r²SCAN+rVV10 run on La2Si2O7 (amorphous), one H2 molecule, at one cell's lowest site, centred 2.95 Å from the nearest atom of the undisturbed glass, closest contact H to O 2.68 Å, at rest (remark: a learned potential made the glass) finished: guest harm. vib. freq. (highest, glass fixed) = 4230 cm⁻¹, 2nd highest harmonic frequency from the guest-only partial Hessian = 530 cm⁻¹, 3rd highest harmonic vibrational wavenumber of the guest in the rigid glass = 430 cm⁻¹, rigid-host harmonic frequency ω of guest mode 4 (in descending order of frequency) = 320 cm⁻¹, rigid-host harmonic frequency ω of guest mode 5 (in descending order of frequency) = 260 cm⁻¹, rigid-host harmonic frequency ω of guest mode 6 (in descending order of frequency) = 150 cm⁻¹
r²SCAN+rVV10 run on TiSi2O6 (amorphous), one Ar atom, at one cell's bottleneck, in a ring of 2 Ti, 4 Si and 6 O atoms, centred 2.19 Å from the nearest atom of the undisturbed glass, closest contact Ar to O 2.67 Å, at the transition state (remark: a learned potential made the glass; bonds of the glass change) finished: guest harm. vib. freq. (highest, glass fixed) = 250 cm⁻¹, 2nd highest harmonic frequency from the guest-only partial Hessian = 190 cm⁻¹
r²SCAN+rVV10 run on Sc2O3 (amorphous), one H2 molecule, at one cell's lowest site, centred 2.25 Å from the nearest atom of the undisturbed glass, closest contact H to O 2.06 Å, at rest (remark: a learned potential made the glass; for the intact gas, which may also react with the glass) finished: guest harm. vib. freq. (highest, glass fixed) = 4110 cm⁻¹, 2nd highest harmonic frequency from the guest-only partial Hessian = 950 cm⁻¹, 3rd highest harmonic vibrational wavenumber of the guest in the rigid glass = 670 cm⁻¹, rigid-host harmonic frequency ω of guest mode 4 (in descending order of frequency) = 610 cm⁻¹, rigid-host harmonic frequency ω of guest mode 5 (in descending order of frequency) = 430 cm⁻¹, rigid-host harmonic frequency ω of guest mode 6 (in descending order of frequency) = 150 cm⁻¹
r²SCAN+rVV10 run on Si-rich hydrogenated amorphous silicon nitride (a-SiN:H, 13 at.% H, Si52N56H16 supercell), one NH3 molecule, at one cell's bottleneck, centred 1.74 Å from the nearest atom of the undisturbed glass, closest contact H to N 1.57 Å, at the transition state (remark: the glass is a bond-switching model; for the intact gas, which may also react with the glass; the gas reacts beyond the saddle; a lower path may be missing) finished: rigid-host harmonic frequency ω of guest mode 7 (in descending order of frequency) = 1050 cm⁻¹, rigid-host harmonic frequency ω of guest mode 8 (in descending order of frequency) = 850 cm⁻¹, rigid-host harmonic frequency ω of guest mode 9 (in descending order of frequency) = 650 cm⁻¹, rigid-host harmonic frequency ω of guest mode 10 (in descending order of frequency) = 580 cm⁻¹, rigid-host harmonic frequency ω of guest mode 11 (in descending order of frequency) = 470 cm⁻¹
r²SCAN+rVV10 run on amorphous LaAlO3, one H2O molecule, at one cell's lowest site, centred 2.41 Å from the nearest atom of the undisturbed glass, closest contact H to O 1.53 Å, at rest (remark: a learned potential made the glass; for the intact gas, which may also react with the glass) finished: guest harm. vib. freq. (highest, glass fixed) = 3140 cm⁻¹, 2nd highest harmonic frequency from the guest-only partial Hessian = 2680 cm⁻¹, 3rd highest harmonic vibrational wavenumber of the guest in the rigid glass = 1470 cm⁻¹, rigid-host harmonic frequency ω of guest mode 4 (in descending order of frequency) = 1140 cm⁻¹, rigid-host harmonic frequency ω of guest mode 5 (in descending order of frequency) = 880 cm⁻¹, rigid-host harmonic frequency ω of guest mode 6 (in descending order of frequency) = 810 cm⁻¹
r²SCAN+rVV10 run on amorphous silicon oxyfluoride (SiOF) whose F atomic fraction is 7% (represented by Si36F8O68), one NH3 molecule, at one cell's bottleneck, in a ring of 10 Si and 10 O atoms, centred 2.28 Å from the nearest atom of the undisturbed glass, closest contact H to O 2.07 Å, at the transition state (remark: the glass is a bond-switching model) finished: guest harm. vib. freq. (highest, glass fixed) = 3600 cm⁻¹, 2nd highest harmonic frequency from the guest-only partial Hessian = 3550 cm⁻¹, 3rd highest harmonic vibrational wavenumber of the guest in the rigid glass = 3450 cm⁻¹, rigid-host harmonic frequency ω of guest mode 4 (in descending order of frequency) = 1650 cm⁻¹, rigid-host harmonic frequency ω of guest mode 5 (in descending order of frequency) = 1630 cm⁻¹, rigid-host harmonic frequency ω of guest mode 6 (in descending order of frequency) = 1150 cm⁻¹
r²SCAN+rVV10 run on amorphous MgSiO3, one N2 molecule, at one cell's bottleneck, centred 1.22 Å from the nearest atom of the undisturbed glass, closest contact N to Mg 2.15 Å, at the transition state (remark: a learned potential made the glass; bonds of the glass change; counted from a lower form of the glass) finished: guest harm. vib. freq. (highest, glass fixed) = 2380 cm⁻¹, 2nd highest harmonic frequency from the guest-only partial Hessian = 430 cm⁻¹, 3rd highest harmonic vibrational wavenumber of the guest in the rigid glass = 390 cm⁻¹, rigid-host harmonic frequency ω of guest mode 4 (in descending order of frequency) = 360 cm⁻¹, rigid-host harmonic frequency ω of guest mode 5 (in descending order of frequency) = 260 cm⁻¹
r²SCAN+rVV10 run on GeS2 (amorphous), one CO molecule, at one cell's lowest site, centred 3.3 Å from the nearest atom of the undisturbed glass, closest contact C to S 3.17 Å, at rest (remark: a learned potential made the glass) finished: guest harm. vib. freq. (highest, glass fixed) = 2170 cm⁻¹, 2nd highest harmonic frequency from the guest-only partial Hessian = 150 cm⁻¹, 3rd highest harmonic vibrational wavenumber of the guest in the rigid glass = 110 cm⁻¹, rigid-host harmonic frequency ω of guest mode 4 (in descending order of frequency) = 70 cm⁻¹, rigid-host harmonic frequency ω of guest mode 5 (in descending order of frequency) = 70 cm⁻¹, rigid-host harmonic frequency ω of guest mode 6 (in descending order of frequency) = 50 cm⁻¹